Simulation summary

[r²SCAN+D3(BJ)] ZrSHCl in R3m, sheet, 2 layers: calculated minimum vertical band gap = 1.210 eV